First-principles data

formula & symmetry & case & functional & electron effective mass [m0] \\
\hline
cubic SrSnO$_{3}$ & Pm$\bar{3}$m, #221 & at 16 GPa & GGA-PBEsol & 0.25 \\
Mg$_{4}$ZnCdO$_{6}$ & Pm, #6 & ε$_{biax}$ = +0.5% in the (001) plane & mBJ & 0.39 \\